{"formula": "orthorhombic Ge₃Os₂", "sg": "Pbcn", "xc": "DFT (r2SCAN)", "computed band-gap energy [eV]": 0.90}
{"formula": "monoclinic Cu₃S₃SeSn", "sg": "Cm", "xc": "DFT (r2SCAN)", "stiffness matrix element C44 [GPa]": 39.5, "stiffness matrix element C55 [GPa]": 40.0, "stiffness matrix element C66 [GPa]": 15.7, "stiffness matrix element C15 [GPa]": 0.1, "stiffness matrix element C25 [GPa]": 0.4, "stiffness matrix element C35 [GPa]": 0.2}
{"formula": "monoclinic PS₂Se₃Sn₆", "sg": "C2/m", "xc": "r2SCAN+rVV10", "shortest Sn–P bond length [Å]": 2.81, "shortest Sn–S bond length [Å]": 2.86, "shortest Sn–Se bond length [Å]": 2.90}
{"formula": "rhombohedral Bi₆MnSe₁₀", "sg": "R3̄m", "xc": "r2SCAN+rVV10", "width of the fully spin-polarized energy window below the VBM [eV]": 0.02, "opposite-spin conduction band edge above the CBM [eV]": 0.01}
{"formula": "monoclinic Ga₅Sc₄Zn₂", "sg": "P2/m", "xc": "DFT (r2SCAN)", "formation energy [eV/atom]": -0.51}
{"formula": "tetragonal CrNi₂Pt", "sg": "P4/mmm", "xc": "DFT (r2SCAN)", "stiffness matrix element C11 [GPa]": 308, "stiffness matrix element C12 [GPa]": 147, "stiffness matrix element C13 [GPa]": 150, "stiffness matrix element C33 [GPa]": 292, "stiffness matrix element C44 [GPa]": 147, "stiffness matrix element C66 [GPa]": 134}
{"formula": "tetragonal B₂Ir₅Mg₂W", "sg": "P4/mbm", "xc": "DFT (r2SCAN)", "volume per atom [Å³ per atom]": 13.4}
{"formula": "monoclinic AgAl₂Au₂Cu₂", "sg": "C2/m", "xc": "DFT (r2SCAN)", "σ_abs/V for a small spherical nanoparticle in water at λ = 400–700 nm [μm²/μm³]": 18, "σ_abs/V for a small spherical nanoparticle in water at λ = 700–1350 nm [μm²/μm³]": 3.1}
{"formula": "monoclinic Al₃C₃Nb₄Sc₂", "sg": "C2/c", "xc": "DFT (r2SCAN)", "N(E_F) [per eV per atom]": 0.53}
{"formula": "triclinic Au₅Si", "sg": "P1", "xc": "DFT (r2SCAN)", "σ_abs/V for a small spherical nanoparticle in water at λ = 400–700 nm [μm²/μm³]": 17, "σ_abs/V for a small spherical nanoparticle in water at λ = 700–1350 nm [μm²/μm³]": 4.0}
{"formula": "Ni2Au2In", "sg": "P4/mbm", "xc": "DFT (r2SCAN)", "energy width ΔE of the hyperbolic window [eV]": 0.00, "mean interband ε″ (800–2500 nm)": 38}
{"formula": "rhombohedral Gd₆MoO₁₂", "sg": "R3̄", "xc": "DFT (r2SCAN)", "size of the Mo NMR quadrupolar coupling C_Q [MHz]": 3.24, "highest-frequency Mo NQR line [MHz]": 0.972}
{"formula": "orthorhombic Cu₂HfZn₁₀", "sg": "Fmmm", "xc": "DFT (r2SCAN)", "mean Bader effective charge Q_B of Hf [e]": 1.52, "mean Bader effective charge Q_B of Cu [e]": -0.29, "mean Bader effective charge Q_B of Zn [e]": -0.09}
{"formula": "ZrRhIrCu", "sg": "Pmmm", "xc": "DFT (r2SCAN)", "ρλ along the worst axis [×10⁻¹⁶ Ω m²]": 19.0}
{"formula": "orthorhombic FeMg₁₄O₁₆V", "sg": "Pmmm", "xc": "r2SCAN+U", "mean Bader effective charge Q_B of Mg [e]": 1.74, "mean Bader effective charge Q_B of Fe [e]": 1.39, "mean Bader effective charge Q_B of V [e]": 1.46, "mean Bader effective charge Q_B of O [e]": -1.70}
{"formula": "tetragonal C₄Ta₃Zr", "sg": "I4/mmm", "xc": "DFT (r2SCAN)", "reflection dip wavelength λ_dip [nm]": 460, "dip reflectance [%]": 25}
{"formula": "cubic HfInNiPd", "sg": "F4̄3m", "xc": "DFT (r2SCAN)", "remark": "metallic, and in good metals electrons carry most of the heat", "Pugh ratio (K/G)": 3.41, "longitudinal wave speed c_L [km/s]": 4.38, "S-wave velocity V_S [km/s]": 2.01, "average sound velocity [km/s]": 2.27, "Debye characteristic temperature [K]": 265, "glass limit of κ_lat [W/m-K]": 0.72}
{"formula": "hexagonal O₈Pt₃Te", "sg": "P6₃mc", "xc": "DFT (r2SCAN)", "energy separation ΔE to the next valence band [eV]": 1.09}
{"formula": "tetragonal Nd₂O₅Os", "sg": "I4/m", "xc": "r2SCAN shifted to the HSE06 gap", "ordinary refractive index at 589 nm": 2.30, "refractive index at 589 nm for light polarized along c": 2.90}
{"formula": "Nb2NiS5", "sg": "Cmcm", "xc": "r2SCAN+rVV10", "formation energy [eV/atom]": -1.04}
{"formula": "monoclinic CuS₄Y₅", "sg": "C2/m", "xc": "DFT (r2SCAN)", "plasma energy [eV]": 2.50, "root-mean-square Fermi velocity [×10⁵ m/s]": 3.44, "ρλ [×10⁻¹⁶ Ω m²]": 29.0, "ω_p,min [eV]": 2.16, "maximum plasma frequency [eV]": 2.81, "ρλ product along the best axis [×10⁻¹⁶ Ω m²]": 24.1}
{"formula": "ZrCo4Pt", "sg": "F-43m", "xc": "r2SCAN + SOC", "orbital moment μ_L of Zr for spins parallel to the a axis [μ_B]": -0.009, "orbital moment μ_L of Co for spins parallel to the a axis [μ_B]": 0.055, "orbital moment μ_L of Pt for spins parallel to the a axis [μ_B]": 0.103}
{"formula": "monoclinic CaGeSi", "sg": "P2/m", "xc": "DFT (r2SCAN)", "Re(ε) at 633 nm": 19, "Im(ε) at 633 nm": 8.9}
{"formula": "orthorhombic GaGeHf", "sg": "Cmcm", "xc": "DFT (r2SCAN)", "zz component of the Hf electric-field-gradient tensor in its principal axis system [×10²¹ V/m²]": -0.88, "Hf quadrupolar asymmetry parameter η_Q": 0.06, "size of the Hf NMR quadrupolar coupling C_Q [MHz]": 71.8, "highest-frequency Hf NQR line [MHz]": 15.4, "zz component of the Ga electric-field-gradient tensor in its principal axis system [×10²¹ V/m²]": -3.02, "Ga quadrupolar asymmetry parameter η_Q": 0.37}
{"formula": "monoclinic Ba₆N₃Te", "sg": "P2₁/m", "xc": "r2SCAN+rVV10", "Ba 5p orbital occupancy per atom": 5.9, "centre of gravity of the occupied Ba 5p states with respect to the Fermi energy [eV]": -13.66, "N 2p orbital occupancy per atom": 4.7, "centre of gravity of the occupied N 2p states with respect to the Fermi energy [eV]": -1.65, "Te 5s orbital occupancy per atom": 1.9, "centre of gravity of the occupied Te 5s states with respect to the Fermi energy [eV]": -11.01}
{"formula": "NiPdBi2", "sg": "P-3m1", "xc": "DFT (r2SCAN)", "Ni 3d orbital occupancy per atom": 8.9, "centre of gravity of the occupied Ni 3d states with respect to the Fermi energy [eV]": -1.69, "Pd 4d orbital occupancy per atom": 9.3, "centre of gravity of the occupied Pd 4d states with respect to the Fermi energy [eV]": -3.19, "Bi 6s orbital occupancy per atom": 1.8, "centre of gravity of the occupied Bi 6s states with respect to the Fermi energy [eV]": -11.16}
{"formula": "hexagonal Rh₆ScSi₄", "sg": "P6̄m2", "xc": "DFT (r2SCAN)", "stiffness matrix element C11 [GPa]": 344, "stiffness matrix element C12 [GPa]": 147, "stiffness matrix element C13 [GPa]": 183, "stiffness matrix element C33 [GPa]": 309, "stiffness matrix element C44 [GPa]": 108}
{"formula": "monoclinic C₇H₇IN₂O", "sg": "C2/c", "xc": "r2SCAN+rVV10", "volume per atom [Å³ per atom]": 10.8}
{"formula": "orthorhombic F₅ScSn", "sg": "Immm", "xc": "DFT (r2SCAN)", "bulk modulus K [GPa]": 70}
{"formula": "tetragonal HfNi₅Sb", "sg": "P4/mmm", "xc": "DFT (r2SCAN)", "bulk modulus K [GPa]": 162}
{"formula": "SrPdPt3B", "sg": "P6/mmm", "xc": "DFT (r2SCAN)", "intensity reflection coefficient at 450 nm [%]": 50, "intensity reflection coefficient at 550 nm [%]": 57, "intensity reflection coefficient at 633 nm [%]": 55, "intensity reflection coefficient at 650 nm [%]": 56}
{"formula": "orthorhombic F₄Rh", "sg": "Cmmm", "xc": "r2SCAN+rVV10", "largest sphere-integrated spin magnetic moment [μ_B]": 0.49}